Calculations on a Zn atom (neighbours O at 1.94, 1.98 and 2.06 Å; H at 1.72 and 1.74 Å; nearest metal Zn at 2.71 Å; 1.72 Å from the defect) at an O vacancy holding two H (charge +1; as two H on metals; the missing O was bonded to 1 Ga and 3 Zn; nearest metals Zn at 1.8 Å, Zn at 1.9 Å, Zn at 2.6 Å, Ga at 3.1 Å and In at 3.4 Å) in amorphous InGaZnO4 with LAK on r²SCAN geometries (remark: a learned potential made the glass; the structure isn't a minimum in HSE06; the isotropic part lacks core polarization; this form is never the stable one in HSE06) yield an isotropic HFCC of ⁶⁷Zn of -50.3 MHz, a ⁶⁷Zn hyperfine principal value (smallest in magnitude) of -30.8 MHz, an intermediate-magnitude ⁶⁷Zn A-tensor principal component of -56.8 MHz and a ⁶⁷Zn hyperfine tensor eigenvalue of greatest magnitude of -63.4 MHz.

With HSE06 on r²SCAN geometries, we obtain for a Zn atom (neighbours O at 1.91, 1.95 and 1.96 Å; nearest metal Zn at 2.84 Å; 2.03 Å from the defect) at an O vacancy (charge +1; the missing O was bonded to 1 In and 3 Zn; nearest metals Zn at 1.9 Å, Zn at 2.0 Å, Zn at 2.1 Å, In at 2.2 Å and Zn at 3.1 Å) in indium zinc oxide (amorphous, 1 In per 3 Zn) (remark: not checked against measurements; a learned potential made the glass; it may ionize in a larger cell; the isotropic part lacks core polarization; this form is never the stable one in HSE06) an isotropic HFCC of ⁶⁷Zn of 68.1 MHz, a ⁶⁷Zn hyperfine principal value (smallest in magnitude) of 60.8 MHz, an intermediate-magnitude ⁶⁷Zn A-tensor principal component of 64.1 MHz and a ⁶⁷Zn hyperfine tensor eigenvalue of greatest magnitude of 79.3 MHz.